Computed values

crystal  symmetry  system  functional  resistivity at 300 K of a square wire 8 nm wide [μΩ cm]
TaTi2MgLiC2O3  R3m, no. 160  -  DFT (PBEsol)  32.2
Na4Pd2O (sodium palladium oxide)  C2/c, no. 15  -  DFT (PBEsol)  55.6
Sc3N2  P-3m1  -  DFT (PBEsol)  25.3
Ti4B2C2O  P-3m1, no. 164  -  DFT (PBEsol)  26.4
HoNbB4 (holmium niobium boride)  P6/mmm, no. 191  -  DFT (PBEsol)  21.2
Fe5Co5Al6Si4 (iron cobalt aluminum silicide)  I-4, no. 82  -  DFT (PBEsol)  37.3
MoP  P-6m2  spin-orbit: if heavy  r2SCAN meta-GGA  17.2
Sc2ZnB6 (scandium zinc boride)  Pbam, no. 55  -  DFT (PBEsol)  17.2
CaMgNi2H6 (calcium magnesium nickel hydride)  Fm-3m, no. 225  -  DFT (PBEsol)  10.8
Sc12C5S7  C2/m, no. 12  -  DFT (PBEsol)  47.2